Calculated properties

formula & space group & case & method & S (900 K, doping 1e+18 cm⁻³) [uV/K] & S (900 K, doping 1e+19 cm⁻³) [uV/K] & S (900 K, doping 1e+20 cm⁻³) [uV/K] & S (900 K, doping 1e+21 cm⁻³) [uV/K] \\
\hline
orthorhombic Ba2InGaS5 & Cmc2_1 & CB electrons & HSE06+SOC & -630 & -432 & -236 & -70 \\